Computed values

r2SCAN+U+rVV10 gives CdMnInBr5 (space group C2/c) a ⟨V_Bader⟩(Cd) of 17.3 Å3, a ⟨V_Bader⟩(Mn) of 15.2 Å3, a ⟨V_Bader⟩(In) of 31.9 Å3 and a ⟨V_Bader⟩(Br) of 37.9 Å3.